[PBEsol] Fe3Ni2 (C2/m): density of states within about 0.2 eV of the Fermi level = 1.152 states/eV per atom, spin polarisation near the Fermi level = -40.77 %, largest spin moment on one atom = 2.533 μB; vs measured: Fe0.6Ni0.4 (alloy, Fm-3m): ordered moment = 2.44 μB (polycrystal, for Fe, 298 K, disordered, neutron scattering)
[HSE06] Nb2CuAl (I4/mmm): density of states within about 0.2 eV of the Fermi level = 0.389 states/eV per atom, mean Fermi velocity = 6.079 10⁵ m/s
[HLE17] Ba3CuN2O (P4/mmm) (remark: doubtful: a missing or small moment may come from starting with too little spin, or none): density of states within about 0.2 eV of the Fermi level = 0.533 states/eV per atom
[SG4] V2CuRuNi2Ga2 (C222): density of states within about 0.2 eV of the Fermi level = 0.849 states/eV per atom
[rVV10] TaPd2 (Immm), -2.25% [001] uniaxial strain: density of states within about 0.2 eV of the Fermi level = 0.622 states/eV per atom, mean Fermi velocity = 5.011 10⁵ m/s, energy relative to the unstrained cell = 6.099 meV/atom, uniaxial stress, positive in tension = -5.561 GPa
[r²SCAN] NaCl-type lanthanum monoxide, (001) plane strained biaxially by -3%: density of states within about 0.2 eV of the Fermi level = 0.474 states/eV per atom, mean Fermi velocity = 7.371 10⁵ m/s, Drude plasma energy (mean over directions) = 6.915 eV, Drude plasma energy (in the basal plane) = 6.976 eV, Drude plasma energy (along c) = 6.791 eV, resistivity times mean free path, ρλ (mean over directions) = 8.477 10⁻¹⁶ Ω m²
[r²SCAN] V4CrFe (P4/mmm): density of states within about 0.2 eV of the Fermi level = 0.631 states/eV per atom
[LAK] La2Rh3Ge (R-3m): density of states within about 0.2 eV of the Fermi level = 0.464 states/eV per atom
[HISS] W7Ag (C2/m): density of states within about 0.2 eV of the Fermi level = 0.291 states/eV per atom
[r²SCAN] MgVCl6 (R-3) (remark: doubtful: the run may have ended in a false, metastable or unconverged electronic or spin state): density of states within about 0.2 eV of the Fermi level = 0.547 states/eV per atom
[optB88-vdW] ZrWSe2Te2 (P3m1): density of states within about 0.2 eV of the Fermi level = 0.337 states/eV per atom, shear modulus (Hill average) = 20.74 GPa, Young's modulus (Hill average) = 51.31 GPa, elastic constant C11 = 91.31 GPa, elastic constant C12 = 19.95 GPa, elastic constant C13 = 14.80 GPa
[r²SCAN] EuGe2-type barium disilicide, applied [0001]–[1-100] shear of +3.6%: density of states within about 0.2 eV of the Fermi level = 0.282 states/eV per atom, mean Fermi velocity = 5.679 10⁵ m/s, Drude plasma energy (mean over directions) = 3.422 eV, resistivity times mean free path, ρλ (mean over directions) = 28.27 10⁻¹⁶ Ω m², energy relative to the unstrained cell = 5.198 meV/atom, shear stress = 1.779 GPa
[r²SCAN] HfZrTi2N4 (Pmm2): density of states within about 0.2 eV of the Fermi level = 0.275 states/eV per atom
[r²SCAN] L12 Ni3Ge (Pm-3m) (remark: doubtful): density of states within about 0.2 eV of the Fermi level = 0.582 states/eV per atom, mean Fermi velocity = 1.517 10⁵ m/s
[TM] ScIr2In (Fm-3m): density of states within about 0.2 eV of the Fermi level = 0.173 states/eV per atom, mean Fermi velocity = 4.427 10⁵ m/s
[r²SCAN+rVV10] HfTa2S4Se2 (P-3m1): density of states within about 0.2 eV of the Fermi level = 0.461 states/eV per atom